{"formula": "K4SeSO6", "sg": "P3m1, #156", "case": "-1% (0001) biaxial strain", "xc": "r²SCAN", "mean atomic volume [Å^3/atom]": 18}
{"formula": "Fr2AgBiBr3Cl3", "sg": "Fmm2, #42", "xc": "r2SCAN+D3(BJ)-ATM", "hole effective mass (harmonic mean over directions) [m_0]": 0.390, "highest Γ-point phonon frequency of the simulation cell [cm-1]": 242.9}
{"formula": "TaNbCTe2", "sg": "C2/m", "xc": "BEEF-vdW", "computed VBM–CBM gap [eV]": 0.0}
{"formula": "TaSe2", "sg": "R-3m", "case": "+2% biaxial strain in the (0001) plane", "xc": "LDA", "computed VBM–CBM gap [eV]": 0.0, "experimental value": "unstrained TaSe2 (2H, P63/mmc): band gap = 0 eV (a metal, no gap)"}
{"formula": "Hf2WIn", "sg": "P4/mmm", "xc": "optB88-vdW", "mean atomic volume [Å^3/atom]": 20}
{"formula": "CaPbSSe", "sg": "R3m", "xc": "PET-OMAD-S (machine-learned potential)", "remark": "without LO-TO splitting", "highest phonon wavenumber at q = 0 (without LO–TO splitting) [cm-1]": 211}
{"formula": "Zn4SeTe3", "sg": "P4/mmm", "xc": "GGA-PBEsol", "remark": "without LO-TO splitting", "highest phonon wavenumber at q = 0 (without LO–TO splitting) [cm-1]": 158}
{"formula": "BaZnCuSi", "sg": "R3m, #160", "xc": "HSE", "remark": "doubtful: it includes the strain energy of another functional's geometry", "E_f [eV per atom]": -0.2}
{"formula": "TaRe2MoP4", "sg": "P3m1, #156", "xc": "PET-OMAD-S (machine-learned potential)", "remark": "without LO-TO splitting", "highest phonon wavenumber at q = 0 (without LO–TO splitting) [cm-1]": 427}
{"formula": "MgLuNi2P2", "sg": "P-3m1, #164", "case": "keeping the MgLaNi2P2 lattice", "xc": "HSEsol", "near-Fermi-level density of states (DOS, window half-width ≈ 0.2 eV) [states/eV per atom]": 0.446}
{"formula": "naquite (FeSi)", "case": "+2% (001) biaxial strain", "xc": "PET-MAD-S 1.6 (machine-learned potential)", "lowest zone-centre optic mode frequency (negative when imaginary) [cm-1]": 194.6}
{"formula": "Gd2La2ON3", "sg": "Pm", "xc": "GGA-PBEsol", "total magnetic moment per atom [μB per atom]": 1.7}
{"formula": "Sc3ZnC", "sg": "Pm-3m, #221", "xc": "GGA-PBEsol", "mean atomic volume [Å^3/atom]": 18}
{"formula": "Sc3C2", "sg": "P-3m1, #164", "case": "pressurized to 10 GPa", "xc": "LDA", "near-Fermi-level density of states (DOS, window half-width ≈ 0.2 eV) [states/eV per atom]": 0.369}
{"formula": "Na2LiAlI4", "sg": "I4/mmm, #139", "xc": "WC", "E_f [eV per atom]": -1.1}
{"formula": "MgSc2In", "sg": "Fm-3m, #225", "xc": "GGA-PBEsol", "computed VBM–CBM gap [eV]": 0.0}